First-principles data

NbSnS2Se2 [Cm], sheared by +3.6% between the [010] and [100] axes / r2SCAN+D3(BJ) / mean distance to the nearest neighbour: 2.487 Å / shortest distance from Se to its first shell of neighbours: 2.528 Å / longest distance from Se to its first shell of neighbours: 2.784 Å